Calculated properties

r2SCAN+D3(BJ) gives triclinic C₁₆H₄Cl₄N₄ (No. 2) (+1% biaxial strain in the (001) plane) an E(ε) − E(0) of 0.133 meV/atom and an average in-plane stress (σ_xx + σ_yy)/2 (tensile > 0) of 0.187 GPa. r2SCAN meta-GGA gives orthorhombic IrCuMo₄WTa (No. 25) (+3% biaxial strain in the (010) plane) (remark: doubtful) an E(ε) − E(0) of 42.99 meV/atom. GGA-PBEsol gives wurtzite InAs (+2.25% shear strain between [0001] and [1-100]) an E(ε) − E(0) of 0.908 meV/atom and a stress in shear of 0.463 GPa. EAM (force field) predicts that orthorhombic PbTi₅ (No. 65) (-0.5% biaxial strain in the (001) plane) (remark: doubtful: it relaxed to a cell whose proportions differ from the given one's by over 8%) has an E(ε) − E(0) of 0.233 meV/atom and an average in-plane stress (σ_xx + σ_yy)/2 (tensile > 0) of -0.369 GPa. PET-OMAD-S (machine-learned potential) gives rhombohedral In₂AgF₇ (No. 166) (-1.5% uniaxial strain along [0001]) an E(ε) − E(0) of 1.083 meV/atom and a uniaxial stress (tension positive) of -1.750 GPa. PET-OMat-S (machine-learned potential) gives orthorhombic PbSiGe₂ (No. 25) (-1.5% biaxial strain in the (001) plane) an E(ε) − E(0) of 2.823 meV/atom and an average in-plane stress (σ_xx + σ_yy)/2 (tensile > 0) of -1.138 GPa. PET-OMat-S (machine-learned potential) gives orthorhombic Al₄Co₂TaTi (No. 25) (+0.75% biaxial strain in the (010) plane) an E(ε) − E(0) of 1.165 meV/atom and an average in-plane stress (σ_xx + σ_yy)/2 (tensile > 0) of 1.678 GPa. PET-OMAD-S+D3(BJ) (machine-learned potential) predicts that 2H-NiBaO₃ (No. 194) (+1% biaxial strain in the (11-20) plane) has an E(ε) − E(0) of 1.664 meV/atom and an average in-plane stress (σ_xx + σ_yy)/2 (tensile > 0) of 2.049 GPa. MACE-MPA-0 (machine-learned potential) gives fergusonite NbLuO₄ (+1.5% biaxial strain in the (001) plane) an E(ε) − E(0) of 3.265 meV/atom and an average in-plane stress (σ_xx + σ_yy)/2 (tensile > 0) of 2.670 GPa. r2SCAN meta-GGA gives orthorhombic MgCd₃S₂Te₂ (No. 25) (+1.6% biaxial strain in the (100) plane, other dimensions held) an E(ε) − E(0) of 4.431 meV/atom and an average in-plane stress (σ_xx + σ_yy)/2 (tensile > 0) of 1.649 GPa. PET-OMat-S (machine-learned potential) predicts that VO2 (Cmcm) (+0.75% biaxial strain in the (001) plane) has an E(ε) − E(0) of 0.850 meV/atom and an average in-plane stress (σ_xx + σ_yy)/2 (tensile > 0) of 1.480 GPa. TM gives orthorhombic ZnMg₂As₂ (No. 72) (+3% uniaxial strain along [001]) an E(ε) − E(0) of 2.880 meV/atom and a uniaxial stress (tension positive) of 1.642 GPa. rigid-ion Morse (force field) gives cubic ZnO (No. 216) (+1.12% shear strain between [110] and [001]) an E(ε) − E(0) of 0.314 meV/atom and a stress in shear of 0.772 GPa. PET-OMat-S (machine-learned potential) gives monoclinic Sn₃Cu₇ (No. 12) (+1.5% uniaxial strain along [001]) an E(ε) − E(0) of 0.331 meV/atom and a uniaxial stress (tension positive) of 0.416 GPa. MACE-MPA-0 (machine-learned potential) predicts that tetragonal Mo₈Nb (No. 139) (+1% biaxial strain in the (001) plane, other dimensions held) has an E(ε) − E(0) of 6.988 meV/atom and an average in-plane stress (σ_xx + σ_yy)/2 (tensile > 0) of 6.825 GPa. HSE06 hybrid DFT predicts that tetragonal Al₅Mn₂Mo (No. 139) (-3% uniaxial strain along [100]) (remark: doubtful) has an E(ε) − E(0) of 6.194 meV/atom and a uniaxial stress (tension positive) of -4.189 GPa. r2SCAN meta-GGA predicts that BiSbO2Se (Cmmm) (-0.75% biaxial strain in the (001) plane) has an E(ε) − E(0) of 1.327 meV/atom and an average in-plane stress (σ_xx + σ_yy)/2 (tensile > 0) of -1.429 GPa. GGA-PBEsol gives cubic Mn₄MoTi (No. 216) (+1.6% biaxial strain in the (001) plane) an E(ε) − E(0) of 5.183 meV/atom and an average in-plane stress (σ_xx + σ_yy)/2 (tensile > 0) of 4.296 GPa. SevenNet-0 (machine-learned potential) gives tetragonal CuNiLaSi₂ (No. 129) (+0.5% biaxial strain in the (001) plane) an E(ε) − E(0) of 0.323 meV/atom and an average in-plane stress (σ_xx + σ_yy)/2 (tensile > 0) of 0.623 GPa. GGA-PBEsol gives cubic TaNaF₆ (No. 225) (+3% biaxial strain in the (111) plane, other dimensions held) an E(ε) − E(0) of 4.065 meV/atom and an average in-plane stress (σ_xx + σ_yy)/2 (tensile > 0) of 1.151 GPa. r2SCAN+D3(BJ) gives monoclinic RuO₄ (No. 15) (-1% biaxial strain in the (001) plane) an E(ε) − E(0) of 0.645 meV/atom and an average in-plane stress (σ_xx + σ_yy)/2 (tensile > 0) of -0.383 GPa. SevenNet-l3i5 (machine-learned potential) gives tetragonal Zn₃Hg₂Te₅ (No. 119) (-3% biaxial strain in the (001) plane) an E(ε) − E(0) of 7.726 meV/atom and an average in-plane stress (σ_xx + σ_yy)/2 (tensile > 0) of -1.289 GPa. r2SCAN meta-GGA predicts that Mg4ZnGa (P4/mmm) (+3% uniaxial strain along [100], other dimensions held) (remark: doubtful) has an E(ε) − E(0) of 4.272 meV/atom. PET-OMat-S+D3(BJ) (machine-learned potential) gives Na4Y2ScInS8 (C2/m) (+1% biaxial strain in the (100) plane) an E(ε) − E(0) of 1.510 meV/atom and an average in-plane stress (σ_xx + σ_yy)/2 (tensile > 0) of 1.123 GPa. PET-OMat-S (machine-learned potential) predicts that cubic GeFe₂O₄ (No. 227) (-2% biaxial strain in the (111) plane) has an E(ε) − E(0) of 6.556 meV/atom and an average in-plane stress (σ_xx + σ_yy)/2 (tensile > 0) of -4.941 GPa. MACE-MPA-0 (machine-learned potential) predicts that rhombohedral FeLa₂LiO₆ (No. 148) (-2% biaxial strain in the (11-20) plane) (remark: not the ground state) has an E(ε) − E(0) of 6.121 meV/atom and an average in-plane stress (σ_xx + σ_yy)/2 (tensile > 0) of -4.296 GPa. PET-OMat-S (machine-learned potential) gives orthorhombic SnGe₂Si₂ (No. 44) (+4.5% uniaxial strain along [100]) an E(ε) − E(0) of 14.44 meV/atom and a uniaxial stress (tension positive) of 4.094 GPa. MACE-MPA-0 (machine-learned potential) predicts that 4H-SiC (+1.5% shear strain between [1-100] and [11-20]) has an E(ε) − E(0) of 1.180 meV/atom and a stress in shear of 2.378 GPa. r2SCAN meta-GGA gives tetragonal Fe₂SrSe₄ (No. 87) (+1.6% biaxial strain in the (001) plane) (remark: doubtful) an E(ε) − E(0) of 2.230 meV/atom and an average in-plane stress (σ_xx + σ_yy)/2 (tensile > 0) of 0.953 GPa. EAM (force field) gives orthorhombic Al₃Ni (No. 47) (-1.6% biaxial strain in the (010) plane) an E(ε) − E(0) of 2.702 meV/atom and an average in-plane stress (σ_xx + σ_yy)/2 (tensile > 0) of -2.162 GPa. GGA-PBEsol gives orthorhombic Ag₅Cu (No. 65) (+3% biaxial strain in the (001) plane, other dimensions held) an E(ε) − E(0) of 20.31 meV/atom and an average in-plane stress (σ_xx + σ_yy)/2 (tensile > 0) of 6.362 GPa. GGA-PBEsol gives tetragonal K₄Cd₄As₂BiSb (No. 107) (-3.6% biaxial strain in the (110) plane) an E(ε) − E(0) of 14.89 meV/atom and an average in-plane stress (σ_xx + σ_yy)/2 (tensile > 0) of -2.361 GPa.